Computed values

crystal & space group & method & reflectance (450 nm) [%] & reflectance (550 nm) [%] & reflectance (633 nm) [%] & reflectance (650 nm) [%] \\
\hline
iridium monoboride & Cmcm, #63 & r2SCAN & 48 & 48 & 47 & 47 \\
Sr2Ni2Ge & C2/c & r2SCAN & 44 & 51 & 54 & 55 \\